First-principles data

1. monoclinic Sb$_{4}$Te$_{4}$SeS [P2/m, monoclinic]: r2SCAN (remark: doubtful: the gap is so narrow that the bands may be inverted) average electron effective mass 0.09 m0
2. Rb2TeBr4 [I4/mmm]: PBEsol average electron effective mass 0.60 m0
3. rhombohedral Ra$_{4}$As$_{3}$PH$_{4}$ [R3m, rhombohedral]: r2SCAN average electron effective mass 0.46 m0
4. BaVBiO6 [P312]: PBEsol+U average electron effective mass 0.51 m0
5. rhombohedral Pb$_{2}$Cd$_{2}$S$_{3}$Se [R$\bar{3}$m, rhombohedral]: PBEsol average electron effective mass 0.20 m0
6. monoclinic CuZnAlSe$_{3}$ [Cm, monoclinic]: PBEsol average electron effective mass 0.10 m0
7. triclinic TlPS$_{2}$TeSe [P1, triclinic]: PBEsol+D3(BJ) (remark: doubtful) average electron effective mass 0.32 m0
8. orthorhombic Mg$_{2}$Cd$_{4}$S$_{5}$Se [Pmm2, orthorhombic]: BEEF-vdW (remark: doubtful) average electron effective mass 0.25 m0
9. orthorhombic CsKZnSiTe$_{4}$ [I222, orthorhombic]: PBEsol average electron effective mass 0.35 m0
10. orthorhombic Li$_{2}$PbGeSe$_{2}$S$_{2}$ [Fmm2, orthorhombic]: LDA (remark: doubtful) average electron effective mass 0.31 m0
11. tetragonal NaMgTlF$_{4}$ [I4mm, tetragonal]: optB88-vdW average electron effective mass 0.58 m0
12. InAlSe3 [C2/m]: r2SCAN+D3(BJ) average electron effective mass 0.20 m0
13. tetragonal SrGeP$_{2}$ [I$\bar{4}$2d, tetragonal]: r2SCAN average electron effective mass 0.39 m0
14. monoclinic Ba$_{3}$Sr$_{3}$As$_{2}$PBr$_{3}$ [Cm, monoclinic]: PBEsol+D3(BJ) (remark: doubtful) average electron effective mass 0.40 m0
15. RbK2OCl [P4/mbm]: LDA average electron effective mass 0.36 m0
16. cubic K$_{2}$MgZnF$_{6}$ [Fm$\bar{3}$m, cubic]: mBJ average electron effective mass 0.64 m0
17. PbZn3TeSSe2 [Cm]: PBEsol+D3 average electron effective mass 0.23 m0
18. CaSb2S4 [R-3m]: HSE06+D3(BJ) average electron effective mass 0.30 m0
19. monoclinic Lu$_{2}$B$_{2}$O$_{4}$SeS [Cm, monoclinic]: r2SCAN average electron effective mass 0.96 m0
20. Ga7NP6 [I-4m2]: HSE06 average electron effective mass 0.21 m0
21. monoclinic KHBr$_{2}$ [C2/c, monoclinic]: rMGGAC average electron effective mass 0.44 m0
22. trigonal MoZnInF$_{6}$ [P312, trigonal]: PBEsol average electron effective mass 0.91 m0
23. rhombohedral BaSrLaRuO$_{6}$ [R3, rhombohedral]: r2SCAN (remark: not the ground state) average electron effective mass 0.91 m0
24. cubic BiYF$_{6}$ [Fm$\bar{3}$m, cubic]: GAM average electron effective mass 0.97 m0
25. rhombohedral GeBi$_{2}$STe$_{3}$ [R3m, rhombohedral]: LDA (remark: doubtful: the gap is so narrow that the bands may be inverted) average electron effective mass 0.41 m0
26. monoclinic Rb$_{2}$CsKAg$_{4}$Te$_{4}$ [C2/m, monoclinic]: r2SCAN average electron effective mass 0.11 m0
27. rhombohedral LiSc$_{2}$TaO$_{6}$ [R3, rhombohedral]: WC (remark: doubtful) average electron effective mass 3.19 m0
28. CuYGeS4 [I-4]: TASK average electron effective mass 0.56 m0
29. In3Ga3AlP7 [R3m]: PBEsol average electron effective mass 0.10 m0
30. tetragonal Cs$_{2}$Na$_{2}$SeIBr [I4mm, tetragonal]: LDA average electron effective mass 0.34 m0
31. tetragonal SrPbCl$_{4}$ [P4/mmm, tetragonal]: r2SCAN-L average electron effective mass 0.46 m0
32. RaB2H6 [R3m]: r2SCAN+SOC average electron effective mass 0.93 m0